Calculated properties

Task: estimate the r²SCAN+SOC result for Pd₃V₄Ti₂ (Fmm2, orthorhombic).
Answer: average DOS within approximately ±0.4 eV of the Fermi level 1.318 states/eV per atom

Task: estimate the r2SCAN meta-GGA result for a Sb-on-As substitution (next to 1 As and 3 Pd) in Pd₃IrAs₈ (R-3, rhombohedral) (1/16 substitution).
Answer: average DOS within approximately ±0.4 eV of the Fermi level 0.310 states/eV per atom

Task: estimate the optPBE-vdW result for InCu₄Sc (F-43m, cubic) (remark: doubtful).
Answer: average DOS within approximately ±0.4 eV of the Fermi level 0.243 states/eV per atom

Task: estimate the HSE06 hybrid DFT result for a Ni-on-Pt substitution in Ag₃Pt (Pm-3m, cubic) (1/8 substitution).
Answer: average DOS within approximately ±0.4 eV of the Fermi level 0.259 states/eV per atom

Q: What does HISS+SOC give for a neutral vacancy on the Y sublattice in Pt₂YBaP₂ (P-3m1, trigonal) (24-atom simulation cell)?
A: The average DOS within approximately ±0.4 eV of the Fermi level is 0.374 states/eV per atom.

Q: What does DFT (PBEsol) give for Al₉Nb₂Ta (C2/m, monoclinic)?
A: The average DOS within approximately ±0.4 eV of the Fermi level is 0.177 states/eV per atom.

Q: What does DFT-LDA give for Co2AlSi2 (P-3m1)?
A: The average DOS within approximately ±0.4 eV of the Fermi level is 0.316 states/eV per atom.

Q: What does SOGGA give for a Mo-on-Cr substitution in MnCrV₂ (P4/mmm, tetragonal) (1/8 substitution)?
A: The average DOS within approximately ±0.4 eV of the Fermi level is 0.657 states/eV per atom.

Task: estimate the DFT (PBEsol) result for Lu substituting for V in rutile VO2 (P42/mnm) (1 in 8).
Answer: average DOS within approximately ±0.4 eV of the Fermi level 0.465 states/eV per atom, electron spin polarization in an energy window around E_F 69.56 %, net magnetic moment of the simulation cell (spin only) 6 μB and highest spin moment of any atom 0.836 μB

Task: estimate the r²SCAN+rVV10 result for Co₄W₃NbGe₄ (Pm, monoclinic).
Answer: average DOS within approximately ±0.4 eV of the Fermi level 0.634 states/eV per atom

Q: What does HSE06 hybrid DFT give for a neutral Rh vacancy in ScHfIrRh (F-43m) (32-atom cell)?
A: The average DOS within approximately ±0.4 eV of the Fermi level is 0.422 states/eV per atom.

Q: What does HSE06 hybrid DFT give for Cr12Sn3Si (Fm-3)?
A: The average DOS within approximately ±0.4 eV of the Fermi level is 0.610 states/eV per atom and the energy relative to the composition-weighted average of Cr₃Si and Cr₃Sn in their Pm-3n forms is 4.947 meV per atom.